alpha-Al2O3
functional: DFT (PBE)
remark: doubtful: it includes the strain energy of another functional's geometry
total energy with respect to the Cmc21 structure: -62.42 meV per atom